{"compound": "LiCa2NTe", "space_group": "No. 123", "system": "Zn-for-Li substitution (Zn_Li), 1 of 6 replaced", "method": "PET-OMat-S (machine-learned potential)", "substitutional energy [eV]": 0.63}
{"compound": "thortveitite-type In2Ge2O7", "system": "Y-for-In substitution (Y_In), 1 of 6 replaced", "method": "MACE-MPA-0+D3(BJ) (machine-learned potential)", "substitutional energy [eV]": -5.40}
{"compound": "rock-salt MgSe", "system": "Ge-for-Se substitution (Ge_Se), 1 of 27 replaced", "method": "r2SCAN+D3(BJ)", "remark": "doubtful", "substitutional energy [eV]": 4.88}
{"compound": "TaMo3S4Se4", "space_group": "No. 1", "system": "Te-for-Se substitution (Te_Se) (site 3 of 4), 1 of 8 replaced", "method": "LDA", "remark": "doubtful: it includes the strain energy of another functional's geometry", "substitutional energy [eV]": 0.72}
{"compound": "ScRhAu2", "space_group": "No. 139", "system": "Zr-for-Sc substitution (Zr_Sc), 1 of 9 replaced", "method": "PBEsol", "substitutional energy [eV]": -0.17}
{"compound": "Cu2ZnSnS4", "space_group": "No. 121", "system": "Ca-for-Sn substitution (Ca_Sn), 1 of 4 replaced", "method": "SevenNet-0 (machine-learned potential)", "substitutional energy [eV]": -1.75}
{"compound": "Ca4Bi2O", "space_group": "I4/mmm", "system": "As substituting for Bi, 1 in 10", "method": "r2SCAN", "substitutional energy [eV]": -0.69}
{"compound": "Pd3Se4", "space_group": "P-1", "system": "Te substituting for Se (5-fold site), 1 in 20", "method": "PET-OMAD-S (machine-learned potential)", "substitutional energy [eV]": 0.11}